[r²SCAN-D4//ωB97X-D3(BJ)] reaction FeCl(CO)4(g) + e⁻ → Fe(CO)4⁻(g) + Cl(g) (remark: not checked against measurements): thermodynamic threshold (T = 0 K) = 0.49 eV
[CCSD(T)//ωB97X-D3(BJ)] the gas-phase dissociative ionization e⁻ + Co(NMe2) → Co⁺ + NMe2 + 2 e⁻ (remark: not checked against measurements; a ground state's spin is unsure): thermodynamic threshold (T = 0 K) = 10.02 eV